hafnium orthosilicate (HfSiO4) (space group P2), +4.5% [001]/[010] shear strain by HSE06@PBE -> calculated smallest valence-to-conduction band gap at the same k-point 6.470 eV